Compound; Symmetry; System; Theory; Result
Cr2Se3; P-31c; Pt substituting for Cr (site 2 of 3), 1 in 16; PBEsol+DMFT; "largest lasting moment of a d shell in the paramagnet 3.359 μB; largest instantaneous moment of a d shell 3.578 μB"
TaCo2Al; Fm-3m; Ca substituting for Ta, 1 in 8; PBEsol+DMFT; "largest lasting moment of a d shell in the paramagnet 0.518 μB; largest instantaneous moment of a d shell 1.464 μB"
rhombohedral NiO; R-3m; substitutional Si on the O site, 1 in 32; PBEsol+DMFT; "largest lasting moment of a d shell in the paramagnet 1.881 μB; largest instantaneous moment of a d shell 1.911 μB"
cubic FeMnTa2; Fm-3m; -; PBEsol+DMFT; "largest lasting moment of a d shell in the paramagnet 0.849 μB; largest instantaneous moment of a d shell 1.839 μB; mass enhancement of the quasiparticles 1.990"
rhombohedral NiCo3Ti2; R-3m; -; PBEsol+DMFT; "largest lasting moment of a d shell in the paramagnet 0.252 μB; largest instantaneous moment of a d shell 1.638 μB"
cubic Zn3Ni2Ge; Fd-3m; -; PBEsol+DMFT; "largest lasting moment of a d shell in the paramagnet 0.024 μB; largest instantaneous moment of a d shell 0.922 μB"
rhombohedral TiMnF6; R-3; -; PBEsol+DMFT; "largest lasting moment of a d shell in the paramagnet 4.898 μB; largest instantaneous moment of a d shell 4.908 μB"
tetragonal Ni2Zr; I4/mmm; -; PBEsol+DMFT; "largest lasting moment of a d shell in the paramagnet 0.071 μB; largest instantaneous moment of a d shell 1.014 μB; mass enhancement of the quasiparticles 1.274"